First-principles data

| Crystal | Space group | System | Functional | Remark | Result |
|---|---|---|---|---|---|
| Ti₄InN₂S | P6̄m2 | cadmium atom occupying an indium lattice site (Cd_In), site fraction 1/4 | r2SCAN meta-GGA | - | density of states within about 0.4 eV of the Fermi level 0.470 states/eV per atom |
| KGaH₂ | Cmcm | (001) facet, 4.5 Å slab | r2SCAN meta-GGA | - | ionization potential 3.3 eV |
| rocksalt HfC | Fm3̄m | fluorine atom occupying a carbon lattice site (F_C), 12.5% F-doped | r2SCAN meta-GGA | - | lattice constant a 4.651 Å; mean distance from the doped site to its 6 nearest neighbours 2.424 Å; change in volume per atom 0.683 % |
| LaRhAsO | P4/nmm | (100) facet, 6.1 Å slab | mBEEF | doubtful: it includes the strain energy of another functional's geometry | surface energy 1.0 J/m2 |